r2SCAN meta-GGA run on IrAl [Pm-3m], migration of the sulfur interstitial, at the highest saddle for diffusion in three dimensions, S next to 4 Al and 2 Ir (remark: the real crystal is probably full of vacancies, unlike this ideal one) finished: vibrational energy ħω of S in the fixed host (lower of two modes across the path) = 60 meV, vibrational energy ħω of S in the fixed host (higher of two modes across the path) = 76 meV
r2SCAN meta-GGA run on NiAl [Pm-3m], sulfur at an interstitial site (S_i), most stable site, S next to 4 Ni and 2 Al finished: vibrational energy ħω of S in the fixed host (lowest of three modes) = 31 meV, vibrational energy ħω of S in the fixed host (middle of three modes) = 50 meV, vibrational energy ħω of S in the fixed host (highest of three modes) = 59 meV